Computed values

VTiHf2O8 (Pmm2), +0.8% [010] uniaxial strain by DFT-r2SCAN -> maximum first-shell V–neighbour separation r_max 1.988 Å, mean ε_trans -0.228 %
Mn3V6TiZr2 (Immm) by DFT-r2SCAN -> maximum first-shell V–neighbour separation r_max 3.178 Å
TaVAl6 (Cmmm), -1% biaxial strain in the (010) plane by DFT-r2SCAN -> maximum first-shell V–neighbour separation r_max 2.805 Å, lattice strain Δd/d_0 of the (010) planes 0.289 %
V2WC (Cmcm) by DFT-r2SCAN -> maximum first-shell V–neighbour separation r_max 2.394 Å
W2VSi6 (Immm), +1.6% [100] uniaxial strain by DFT-r2SCAN -> maximum first-shell V–neighbour separation r_max 2.572 Å, mean ε_trans -0.416 %
VTe (Cmcm), +2.4% uniaxial strain along [100] by DFT-PBEsol -> maximum first-shell V–neighbour separation r_max 2.798 Å, mean ε_trans -0.868 %
Pd5V (Cmmm), biaxially strained by -1.6% in the (100) plane by DFT-r2SCAN -> maximum first-shell V–neighbour separation r_max 2.759 Å, lattice strain Δd/d_0 of the (100) planes 2.105 %
Ca3V2O8 (tricalcium divanadate) (C2/m), -1.5% [010] uniaxial strain by DFT-r2SCAN -> maximum first-shell V–neighbour separation r_max 1.734 Å, mean ε_trans 0.420 %
VCo4Ga3 (Cmcm), at 5 GPa by DFT-PBEsol -> maximum first-shell V–neighbour separation r_max 2.460 Å, volumetric strain -2.230 %
V3SnO8 (P2), +2.25% biaxial strain in the (100) plane by DFT-r2SCAN -> maximum first-shell V–neighbour separation r_max 2.115 Å, lattice strain Δd/d_0 of the (100) planes -2.442 %
NbV2Si (Ama2), +0.5% biaxial strain in the (100) plane by DFT-r2SCAN -> maximum first-shell V–neighbour separation r_max 2.996 Å, lattice strain Δd/d_0 of the (100) planes -0.394 %
MoV2O8 (Cmm2), biaxially strained by -1% in the (010) plane by DFT-r2SCAN -> maximum first-shell V–neighbour separation r_max 2.025 Å, lattice strain Δd/d_0 of the (010) planes 0.568 %
WV2O8 (Cmm2), biaxially strained by -0.5% in the (001) plane by DFT-r2SCAN -> maximum first-shell V–neighbour separation r_max 1.992 Å, lattice strain Δd/d_0 of the (001) planes 0.730 %